DFT results

AgScBaS2Te in Cmcm was studied in DFT-LDA (remark: doubtful: it includes the strain energy of another functional's geometry), where its enthalpy of formation equals -1.41 eV per atom.
ZnCdPt2 in Pmmm was studied in PET-OMAD-S (machine-learned potential), where its enthalpy of formation equals -0.42 eV per atom.
Within DFT-LDA, AlIn6Sb7 in R3m (remark: doubtful: it includes the strain energy of another functional's geometry) is found to have an enthalpy of formation of -0.10 eV per atom.
Within vdW-DF3-opt2, Pb2TeCl2 in R-3m is found to have an enthalpy of formation of -0.91 eV per atom.